First-principles data

## Al(Me-amd)(C2H5)2 adsorbed on Al/Cu-terminated η2-CuAl(001) (axes b < c < a), Me-amd: N,N'-dimethylacetamidinate
r²SCAN+rVV10//rev-vdW-DF2 results
remark: the same calculation in rev-vdW-DF2 missed its lab check on binding energies
free energy of adsorption with harmonic vibrational contributions at 200 °C and 10 Pa: -0.21 eV
free energy of adsorption with harmonic vibrational contributions at 300 °C and 10 Pa: 0.16 eV
free energy of adsorption with harmonic vibrational contributions at 400 °C and 10 Pa: 0.52 eV

## HMe-amd adsorbed on Al-terminated NiAl(100), HMe-amd: N,N'-dimethylacetamidine
r²SCAN+rVV10//rev-vdW-DF2 results
remark: the same calculation in rev-vdW-DF2 missed its lab check on binding energies
free energy of adsorption with harmonic vibrational contributions at 200 °C and 10 Pa: -1.87 eV
free energy of adsorption with harmonic vibrational contributions at 300 °C and 10 Pa: -1.54 eV
free energy of adsorption with harmonic vibrational contributions at 400 °C and 10 Pa: -1.22 eV